r2SCAN with independent particles and HSE06's gap run on monoclinic B2CaCdO5 in Pc, gap: HSE06, wavelength: 589, thickness: 500 finished: ε∞ (IPA) = 2.96
r2SCAN with independent particles and HSE06's gap run on LaAl2(BO3)3 in P321, gap: HSE06, wavelength: 589, thickness: 500 finished: ε∞ (IPA) = 2.98
r2SCAN with independent particles and HSE06's gap run on orthorhombic B2CsO6Ta in Amm2, gap: HSE06, wavelength: 589, thickness: 500 finished: ε∞ (IPA) = 3.12
r2SCAN+D4 with independent particles and HSE06's gap run on orthorhombic GaN4SbZn2 in Pmn21, gap: HSE06, wavelength: 589, thickness: 500 finished: ε∞ (IPA) = 5.73